When Zr₃TiSSe₇ in P3m1 is calculated with rVV10, the V/N is 25 A^3/atom.

We ran PET-OMat-S (machine-learned potential) on In3GaSeS3 in Pm (-1% biaxial strain in the (001) plane) (remark: without LO-TO splitting) and found that its maximum zone-center phonon frequency (no LO-TO splitting) is 327 cm⁻¹.

When CaLa2Ga3 in P4/mmm (+2.4% uniaxial strain along [001]) is calculated with sX-LDA, the computed bandgap energy is 0.0 eV.

We ran DFT (PBEsol) on ZnPtHf₄ in Cmmm and found that its lowest zone-center optical phonon frequency (negative if imaginary) is 53.04 cm⁻¹.

When Au₂Y in I4/mmm is calculated with DFT-LDA, the density of states within about 0.2 eV of the Fermi energy is 0.351 states/eV per atom, the mean Fermi speed is 6.711 10⁵ m/s, the isotropic shear modulus μ (Hill approximation) is 45.95 GPa, the VRH-averaged elastic modulus E is 123.1 GPa, the C11 is 155.0 GPa and the C12 is 112.2 GPa.

We ran r2SCAN meta-GGA on Ti2MoSb in P4/mmm and found that its basal-plane ρλ is 15.18 10⁻¹⁶ Ω m² and its ρ × λ parallel to the c axis is 9.229 10⁻¹⁶ Ω m².

We ran HISS+SOC on CdCu₂GeS₂Se₂ in Fmm2 and found that its computed bandgap energy is 1.8 eV.

We ran r2SCAN meta-GGA on ordered Ta₀.₅Nb₀.₅Mo₃ in P4/mmm ((100) in-plane biaxial strain of -1%) and found that its density of states within about 0.2 eV of the Fermi energy is 0.458 states/eV per atom, its elastic strain energy is 4.151 meV/atom and its mean in-plane stress (negative in compression) is -4.217 GPa.

We ran HISS on InCuAuPt in F222 and found that its density of states within about 0.4 eV of the Fermi energy is 0.244 states/eV per atom.

When InScLiCa in F4̄3m is calculated with optB88-vdW, the density of states within about 0.2 eV of the Fermi energy is 0.698 states/eV per atom and the mean Fermi speed is 3.157 10⁵ m/s.

We ran r2SCAN meta-GGA on MgHf3N4 in Pm-3m (+2.4% shear strain between [001] and [110]) and found that its density of states within about 0.2 eV of the Fermi energy is 0.143 states/eV per atom, its elastic strain energy is 3.550 meV/atom and its shear stress τ is 4.241 GPa.

We ran PET-OMat-S (machine-learned potential) on Cd5HgS6 in P31m and found that its enthalpy of formation is -0.6 eV per atom.